Computed values

Q: What does r2SCAN+U and HSE06 give for Fe2Sr3TeO9 (P-3c1)?
A: The band center of the strongest IR absorption is 637 cm^-1, the integrated intensity of the strongest infrared absorption band is 2713 km/mol, the total infrared intensity is 13309 km/mol and the highest longitudinal-optic (LO) polar mode frequency is 767 cm^-1.

Task: estimate the r2SCAN and PBEsol+U result for MnV2Se4 (C2/m).
Answer: band center of the strongest IR absorption 162 cm^-1, integrated intensity of the strongest infrared absorption band 268 km/mol, total infrared intensity 851 km/mol and highest longitudinal-optic (LO) polar mode frequency 310 cm^-1

Task: estimate the r2SCAN+rVV10 and r2SCAN result for Ge2SiAs3 (C2/m).
Answer: band center of the strongest IR absorption 351 cm^-1, integrated intensity of the strongest infrared absorption band 142 km/mol, total infrared intensity 437 km/mol and highest longitudinal-optic (LO) polar mode frequency 429 cm^-1

Task: estimate the DFT-r2SCAN result for Sc6TeO12 (R-3).
Answer: band center of the strongest IR absorption 370 cm^-1, integrated intensity of the strongest infrared absorption band 3438 km/mol, total infrared intensity 19441 km/mol and highest longitudinal-optic (LO) polar mode frequency 767 cm^-1

Task: estimate the DFT-r2SCAN result for ThSm2S5 (Pnma).
Answer: band center of the strongest IR absorption 163 cm^-1, integrated intensity of the strongest infrared absorption band 853 km/mol, total infrared intensity 4345 km/mol and highest longitudinal-optic (LO) polar mode frequency 351 cm^-1

Task: estimate the r2SCAN+rVV10 and r2SCAN result for Zr2SeS3 (C2/m).
Answer: band center of the strongest IR absorption 138 cm^-1, integrated intensity of the strongest infrared absorption band 1407 km/mol, total infrared intensity 4704 km/mol and highest longitudinal-optic (LO) polar mode frequency 338 cm^-1

Q: What does r2SCAN+U and PBEsol+U give for Ni2La3SrO8 (Amm2)?
A: The band center of the strongest IR absorption is 253 cm^-1, the integrated intensity of the strongest infrared absorption band is 3826 km/mol, the total infrared intensity is 11071 km/mol and the highest longitudinal-optic (LO) polar mode frequency is 692 cm^-1.

Q: What does DFT-r2SCAN give for MgSr3Ge2O8 (C2/c)?
A: The band center of the strongest IR absorption is 730 cm^-1, the integrated intensity of the strongest infrared absorption band is 845 km/mol, the total infrared intensity is 7882 km/mol and the highest longitudinal-optic (LO) polar mode frequency is 858 cm^-1.

Q: What does r2SCAN+U+rVV10 and HSE06 give for (VO)2F4·3H2O (C2/c)?
A: The band center of the strongest IR absorption is 3008 cm^-1, the integrated intensity of the strongest infrared absorption band is 4203 km/mol, the total infrared intensity is 15939 km/mol and the highest longitudinal-optic (LO) polar mode frequency is 3547 cm^-1.

Q: What does r2SCAN+U and HSE06 give for MoVF6 (R-3)?
A: The band center of the strongest IR absorption is 494 cm^-1, the integrated intensity of the strongest infrared absorption band is 1819 km/mol, the total infrared intensity is 3216 km/mol and the highest longitudinal-optic (LO) polar mode frequency is 658 cm^-1.

Task: estimate the r2SCAN+rVV10 and r2SCAN result for Mg3Si2O9H4 (P31m).
Answer: band center of the strongest IR absorption 434 cm^-1, integrated intensity of the strongest infrared absorption band 2606 km/mol, total infrared intensity 10248 km/mol and highest longitudinal-optic (LO) polar mode frequency 3851 cm^-1

Task: estimate the r2SCAN+rVV10 and r2SCAN result for HgP2 (R3m).
Answer: band center of the strongest IR absorption 25 cm^-1, integrated intensity of the strongest infrared absorption band 2.24 km/mol, total infrared intensity 5.30 km/mol and highest longitudinal-optic (LO) polar mode frequency 539 cm^-1

Q: What does r2SCAN+U and HSE06 give for NaLiNi(PO4)F (P21/c)?
A: The band center of the strongest IR absorption is 999 cm^-1, the integrated intensity of the strongest infrared absorption band is 699 km/mol, the total infrared intensity is 4389 km/mol and the highest longitudinal-optic (LO) polar mode frequency is 1167 cm^-1.

Task: estimate the DFT-r2SCAN result for BeZnSi2N4 (I-4).
Answer: band center of the strongest IR absorption 734 cm^-1, integrated intensity of the strongest infrared absorption band 2353 km/mol, total infrared intensity 8760 km/mol and highest longitudinal-optic (LO) polar mode frequency 1045 cm^-1

Q: What does DFT-r2SCAN give for LuAG (Ia-3d)?
A: The band center of the strongest IR absorption is 713 cm^-1, the integrated intensity of the strongest infrared absorption band is 2522 km/mol, the total infrared intensity is 14638 km/mol and the highest longitudinal-optic (LO) polar mode frequency is 869 cm^-1.

Task: estimate the r2SCAN+rVV10 and r2SCAN result for rock salt barium telluride.
Answer: band center of the strongest IR absorption 98 cm^-1, integrated intensity of the strongest infrared absorption band 281 km/mol, total infrared intensity 281 km/mol and highest longitudinal-optic (LO) polar mode frequency 141 cm^-1